ZrCu3S4 in I-42m
functional: DFT-PBEsol
remark: without LO-TO splitting
highest phonon wavenumber at q = 0 (without LO–TO splitting): 357 cm^-1

CaAg2S2 in P-3m1
functional: WC
theoretical bandgap energy: 0.73 eV

Li4IrCu in I422
functional: BEEF-vdW
E_f: -0.07 eV/atom

CrPb2 in P6_222
functional: DFT-r2SCAN
remark: not the ground state
density of electronic states g(E) within roughly 0.2 eV on either side of the Fermi level: 0.507 states/eV per atom
spin polarization near EF: 9.77 %
maximum atom-resolved spin moment: 4.389 Bohr magnetons

La2NiSi in R3m
functional: DFT-HSE06
remark: doubtful: it relaxed to a cell whose proportions differ from the given one's by over 8%
E_f: -0.60 eV/atom

Ru2Co in P-62m
functional: DFT-PBEsol
density of electronic states g(E) within roughly 0.2 eV on either side of the Fermi level: 1.177 states/eV per atom
Drude ħω_p (rms average over x, y and z): 4.610 eV
Drude plasma energy ħω_p along the c axis: 5.415 eV
direction-averaged resistivity scaling figure of merit (ρ0λ): 8.252 10⁻¹⁶ Ω m²
product of resistivity and electron mean free path in the ab plane: 10.32 10⁻¹⁶ Ω m²
c-axis resistivity scaling figure of merit (ρ0λ): 5.888 10⁻¹⁶ Ω m²

Pt3Cd in P4/mmm
functional: DFT-r2SCAN
density of electronic states g(E) within roughly 0.2 eV on either side of the Fermi level: 1.074 states/eV per atom
mean Fermi velocity ⟨vF⟩: 3.692 10⁵ m/s
Drude ħω_p (rms average over x, y and z): 6.221 eV
Drude ħω_p (ab-plane component): 7.075 eV
Drude plasma energy ħω_p along the c axis: 3.997 eV
direction-averaged resistivity scaling figure of merit (ρ0λ): 7.616 10⁻¹⁶ Ω m²

Pd9AlIn2 in Immm, ε_biax = +1.6% in the (001) plane
functional: DFT-r2SCAN
remark: without LO-TO splitting
highest phonon wavenumber at q = 0 (without LO–TO splitting): 245 cm^-1

Nb4Ru in R-3m
functional: rev-vdW-DF2
E_f: -0.17 eV/atom

CsBiS2 in R3m
functional: DFT-PBEsol
cell volume per atom: 29.7 Å^3/atom

MnRh2Al3 in P4/mmm, ε_biax = +1.5% in the (001) plane
functional: HISS
total magnetic moment per atom: 0.54 Bohr magnetons per atom

SrGeS2 in Pm
functional: DFT-PBEsol
cell volume per atom: 22.5 Å^3/atom